Simulation summary

| Compound | Symmetry | Case | Method | Cell volume per atom [Å3/atom] |
|---|---|---|---|---|
| Co2AuSn | P4/mmm | -2% biaxial strain in the (100) plane | PET-OMat-S (machine-learned potential) | 14.4 |
| Y8ON | C2 | - | r²SCAN | 29.5 |